{"compound": "gaseous AgMe", "system": "name: methylsilver", "method": "ωB97X-D3(BJ)", "Hirshfeld charge on the Ag atom [e]": 0.25, "Hirshfeld charge on the methyl ligand [e]": -0.24}
{"compound": "gaseous Ag(O2CH)", "system": "name: (formato)silver", "method": "ωB97X-D3(BJ)", "Hirshfeld charge on the Ag atom [e]": 0.52, "Hirshfeld charge on the formato ligand [e]": -0.52}
{"compound": "gaseous Ag(PMe3)", "system": "name: (trimethylphosphine)silver", "method": "ωB97X-D3(BJ)", "Hirshfeld charge on the Ag atom [e]": -0.21, "Hirshfeld charge on the trimethylphosphine ligand [e]": 0.22, "Hirshfeld spin population on the Ag atom": 0.88, "Hirshfeld spin population on the trimethylphosphine ligand": 0.12}
{"compound": "gaseous AgCl(NH3)", "system": "name: amminechlorosilver", "method": "ωB97X-D3(BJ)", "Hirshfeld charge on the Ag atom [e]": 0.23, "Hirshfeld charge on the Cl atom [e]": -0.47, "Hirshfeld charge on the ammine ligand [e]": 0.23}
{"compound": "gaseous Ag(Me-amd)⁻", "system": "doublet, rearranged, anion of: (N,N'-dimethylacetamidinato)silver", "method": "ωB97X-D3(BJ)", "Hirshfeld charge on the Ag atom [e]": -0.25, "Hirshfeld spin population on the Ag atom": 0.89}
{"compound": "gaseous AgCl(PMe3)⁻", "system": "doublet, anion of: chloro(trimethylphosphine)silver", "method": "ωB97X-D3(BJ)", "remark": "the ion is at best metastable", "Hirshfeld charge on the Ag atom [e]": -0.37, "Hirshfeld charge on the Cl atom [e]": -0.58, "Hirshfeld charge on the trimethylphosphine ligand [e]": -0.05, "Hirshfeld spin population on the Ag atom": 0.87, "Hirshfeld spin population on the Cl atom": 0.03, "Hirshfeld spin population on the trimethylphosphine ligand": 0.10}
{"compound": "gaseous AgMe⁺", "system": "doublet, cation of: methylsilver", "method": "ωB97X-D3(BJ)", "Hirshfeld charge on the Ag atom [e]": 0.78, "Hirshfeld charge on the methyl ligand [e]": 0.22, "Hirshfeld spin population on the Ag atom": 0.32, "Hirshfeld spin population on the methyl ligand": 0.68}
{"compound": "gaseous Ag(MeCp)", "system": "name: (methylcyclopentadienyl)silver", "method": "ωB97X-D3(BJ)", "Hirshfeld charge on the Ag atom [e]": 0.37, "Hirshfeld charge on the methylcyclopentadienyl ligand [e]": -0.37}
{"compound": "gaseous Ag(NH3)⁺", "system": "singlet, cation of: amminesilver", "method": "ωB97X-D3(BJ)", "Hirshfeld charge on the Ag atom [e]": 0.69, "Hirshfeld charge on the ammine ligand [e]": 0.31}
{"compound": "gaseous Ag(allyl)⁻", "system": "doublet, anion of: (allyl)silver", "method": "ωB97X-D3(BJ)", "Hirshfeld charge on the Ag atom [e]": -0.41, "Hirshfeld charge on the allyl ligand [e]": -0.59, "Hirshfeld spin population on the Ag atom": 0.84, "Hirshfeld spin population on the allyl ligand": 0.16}
{"compound": "gaseous AgF2", "system": "name: silver difluoride", "method": "ωB97X-D3(BJ)", "Hirshfeld charge on the Ag atom [e]": 0.79, "Hirshfeld charge on each F atom [e]": -0.40, "Hirshfeld spin population on the Ag atom": 0.75, "Hirshfeld spin population on each F atom": 0.12}